Calculated properties

r²SCAN run on amorphous 2:3:1 indium-gallium-zinc oxide, In atom (bonded to 5 O; to 6 O without the defect; 2.34 Å from the defect) at an O vacancy (charge +2; the missing O was bonded to 4 In; nearest metals In at 2.0 Å, In at 2.3 Å, In at 2.3 Å, In at 2.4 Å and Ga at 3.8 Å) (remark: not checked against measurements; a learned potential made the glass; includes a lasting rearrangement of the glass; without the cell's charged background, about 0.2 eV higher per unit of positive charge; with the core hole its sign may differ) finished: initial-state In 1s core-level shift (CLS) from the mean In binding energy in the defect-free film = 0.20 eV, initial-state chemical shift of the In 1s XPS binding energy from the same atom's defect-free value = 0.20 eV
r²SCAN run on hafnium zirconate (HfZrO4) in No. 7, substitutional La impurity at the Zr site, spin magnetic moments of 1 and 0 μB in charge states 0 and -1, respectively (remark: the same atoms are lower as another defect; the host also self-traps holes; such energies were too low in their lab check) finished: vertical valence-band-to-defect transition energy, initial charge 0 = 1.33 eV